Computed values

Crystal & Symmetry & Case & Functional & Remark & ΔE$_{sub}$ [eV] \\
\hline
zinc blende ZnS & F$\bar{4}$3m & Re$_\text{Zn}$ defect, 1 in every 16 substituted & HSE06 & doubtful: it includes the strain energy of another functional's geometry & 5.00 \\